At the r2SCAN level, InP (F-43m) (in tension along [221], other stresses relaxed) shows a shortest In-P distance (among the unstrained crystal's neighbours, at the highest stress) of 2.55 Å and a longest In-P distance (among the unstrained crystal's neighbours, at the highest stress) of 2.90 Å.